Q: What does LDA against the same mixture relaxed again give for Sn16OTe15 (Im-3m) (compare: mixture)?
A: The formation energy with respect to competing phases (LDA) is 77 meV atom⁻¹.

Task: estimate the HSE06 result for CaY3MgInSe8 (Pmn21, #31).
Answer: computed smallest direct gap 2.83 eV and computed E_g (with SOC) 2.70 eV